HfZrO4 (space group Pc), Ta on Hf's site next to interstitial O, polar orthorhombic phase, Hf and Zr in alternate (001) planes, charge -2, spin 1/2, about C1 symmetry, nucleus: Ta with 8 O at 2.00 to 2.65 Å, part of the defect and with the most spin / DD-PBE0 on HSE06 geometries (remark: transition-metal guests' couplings missed their lab check; much of the isotropic part may be the PAW potential's error; the PAW potential made test molecules' isotropic parts too large; the orbital term is left out, and may be large; the isotropic part lacks core polarization) / isotropic hyperfine coupling constant of ¹⁸¹Ta: -451 MHz